crystal	system	theory	remark	ΔE$_{diss}$(0 K) [eV]
gas-phase dissociation As(NMe2)3⁺ → As(NMe2)2⁺ + NMe2	-	ωB97M-V//ωB97X-D3(BJ)	not checked against measurements	1.02
unimolecular decomposition of the isolated LaCl$_3$(PH$_3$) cation to LaCl$_3$ + PH$_3$⁺	-	ωB97M-V//ωB97X-D3(BJ)	not checked against measurements	1.18
gas-phase dissociation 1,3-C4F6⁺ → CF2CFCCF2 + F⁺	parent molecule: hexafluoro-1,3-butadiene	ωB97M-V//ωB97X-D3(BJ)	not checked against measurements	13.10
gas-phase dissociation TeHMe⁺ → TeMe⁺ + H	-	ωB97M-V//ωB97X-D3(BJ)	not checked against measurements	2.69
the gas-phase dissociation SeOCl⁺ → SeCl⁺ + O	-	ωB97M-V//ωB97X-D3(BJ)	not checked against measurements	3.61
gas-phase fragmentation of the TaH$_3$⁻ anion to TaH$_2$⁻ and atomic hydrogen	-	ωB97M-V//ωB97X-D3(BJ)	not checked against measurements; a ground state's spin is unsure	3.14
gas-phase dissociation HfMe(NMe2)⁺ → Hf(NMe2)⁺ + CH3	-	ωB97M-V//ωB97X-D3(BJ)	not checked against measurements	2.73
the gas-phase dissociation InMe(nBu)⁻ → In(nBu)⁻ + CH3	-	ωB97M-V//ωB97X-D3(BJ)	not checked against measurements	2.27
gas-phase dissociation Ru(allyl)Cl(CO)3⁻ (rearranged) → Ru(allyl)Cl(CO)2⁻ + CO	-	ωB97M-V//ωB97X-D3(BJ)	not checked against measurements	0.55
cleavage of free MoCl$_3$Br$_2$⁺ into MoCl$_3$Br and Br with the charge retained on the Br fragment	-	ωB97M-V//ωB97X-D3(BJ)	not checked against measurements; a ground state's spin is unsure	3.41
dissociation of LaCl⁺ in vacuum into a neutral lanthanum atom and a singly charged chlorine cation	-	ωB97M-V//ωB97X-D3(BJ)	not checked against measurements; includes a large, rough spin-orbit shift; an atom's spin-orbit lowering may be too small	12.48
gas-phase dissociation CH2Ph⁻ → Ph⁻ + CH2	parent molecule: benzyl radical	ωB97M-V//ωB97X-D3(BJ)	not checked against measurements	5.04